Computed values

## AlB2-type zirconium diboride (space group P6/mmm), substitutional gadolinium on the zirconium site, 1 in 8
PBEsol results
D(E) averaged from about 0.4 eV below to about 0.4 eV above E_F: 0.111 states/eV per atom
spin polarization around the Fermi energy: -1.60 %
total magnetization of the cell: 6.992 μB
largest atomic spin magnetic moment: 6.836 μB

## FeCu2Al4(0001) slab (space group R-3m), 6.6 Å film
r²SCAN results
D(E) averaged from about 0.2 eV below to about 0.2 eV above E_F: 0.407 states/eV per atom
spin polarization around the Fermi energy: 11.00 %
largest atomic spin magnetic moment: 1.214 μB

## Sc3HfO (space group Cm)
r²SCAN results
atomic volume: 18.9 Å3/atom

## Co2Ga3 (space group P-3m1), Hg substituting for Ga (11-fold site), 11.1% Hg
r²SCAN results
D(E) averaged from about 0.4 eV below to about 0.4 eV above E_F: 0.591 states/eV per atom
spin polarization around the Fermi energy: -34.88 %
total magnetization of the cell: 4.616 μB
largest atomic spin magnetic moment: 1.700 μB

## FrRb2TaTe4 (space group I-42m)
r²SCAN results
atomic volume: 46.4 Å3/atom

## Hf2S3Se (space group P3m1), substitutional bismuth on the hafnium site (site 4 of 4), 1 in 12
HSE06+D3(BJ) results
calculated largest E_g near the Fermi energy: 1.073 eV
calculated occupied-unoccupied gap: 0.000 eV

## KC2N2I (space group C2/m)
HSE06 results
calculated largest E_g near the Fermi energy: 5.861 eV
calculated occupied-unoccupied gap: 5.861 eV

## Ag4Pd2InSb (space group Immm)
optB86b-vdW results
remark: doubtful: it includes the strain energy of another functional's geometry
ΔE_f: -0.11 eV atom⁻¹

## NdSeF(100) slab (space group P4/nmm), 4.0 Å film
PBEsol results
ionisation energy: 5.54 eV

## RbCr5S8 (space group C2/m)
SevenNet-l3i5 (machine-learned potential) results
ΔE_f: -0.83 eV atom⁻¹

## PbSnSe2(001) slab (space group Cmmm), 15.1 Å film
PET-OMAD-S (machine-learned potential) results
E_surf: 0.23 J m⁻²

## Bi2InSe4I (space group C2/m), neutral Se vacancy (next to 2 Bi and 1 In), 24-atom cell, from the pure elements
HSE06 results
remark: doubtful: it includes the strain energy of another functional's geometry
E_form: 1.81 eV